Calculated properties

Q: What does DFT (LDA) give for NiCo2SiGe (space group P-6m2) (biaxially strained by -1.5% in the (0001) plane)?
A: The density of states within about 0.2 eV of the Fermi level is 0.825 states/eV per atom.

Q: What does DFT (r2SCAN) give for RhPtPb4 (space group I422)?
A: The density of states within about 0.2 eV of the Fermi level is 0.535 states/eV per atom.

Task: estimate the DFT-PBEsol result for AuInO2 (space group R-3m) (using the AgInO2 cell parameters).
Answer: density of states within about 0.2 eV of the Fermi level 0.187 states/eV per atom and mean Fermi velocity 2.068 10⁵ m/s

Task: estimate the DFT-PBE result for NdFeSi (space group P4/nmm) (biaxially strained by -3% in the (001) plane).
Answer: density of states within about 0.2 eV of the Fermi level 1.861 states/eV per atom, spin polarisation near the Fermi level 55.81 %, largest spin moment on one atom 3.057 μB, energy relative to the unstrained cell 21.86 meV/atom and mean in-plane stress, positive in tension -5.637 GPa

Task: estimate the DFT-PBE result for V4CN3 (space group Pm-3m) (using the Ti4CN3 cell parameters).
Answer: density of states within about 0.2 eV of the Fermi level 0.919 states/eV per atom, shear modulus (Hill average) 126.7 GPa, Young's modulus (Hill average) 309.5 GPa, elastic constant C11 340.5 GPa, elastic constant C44 134.0 GPa and longitudinal speed of sound in a polycrystal 8.021 km/s

Task: estimate the PBEsol+D3(BJ) result for InGa2Bi3 (space group P3m1) (external pressure of 1.5 GPa).
Answer: density of states within about 0.2 eV of the Fermi level 0.104 states/eV per atom

Task: estimate the DFT-PBE result for TiVSi4 (space group F222) (biaxially strained by -2% in the (100) plane).
Answer: density of states within about 0.2 eV of the Fermi level 0.303 states/eV per atom, energy relative to the unstrained cell 13.76 meV/atom and mean in-plane stress, positive in tension -8.788 GPa

Q: What does DFT (r2SCAN) give for SrCd (space group Pm-3m)?
A: The density of states within about 0.2 eV of the Fermi level is 0.686 states/eV per atom and the mean Fermi velocity is 6.308 10⁵ m/s.

Task: estimate the DFT (LDA) result for indium monotelluride (space group P63/mmc).
Answer: density of states within about 0.2 eV of the Fermi level 0.341 states/eV per atom

Q: What does rev-vdW-DF2 give for AuAlH4 (space group Cmmm) (using the AuGaH4 cell parameters)?
A: The density of states within about 0.2 eV of the Fermi level is 0.011 states/eV per atom.

Q: What does DFT (r2SCAN) give for Hg3Te2S (space group P-3m1) (on the lattice of In3Te2S) (remark: doubtful)?
A: The density of states within about 0.2 eV of the Fermi level is 0.490 states/eV per atom.

Q: What does DFT (LDA) give for WTaSe2Te2 (space group P-6m2) (+1.6% uniaxial strain parallel to [1-100])?
A: The density of states within about 0.2 eV of the Fermi level is 0.549 states/eV per atom.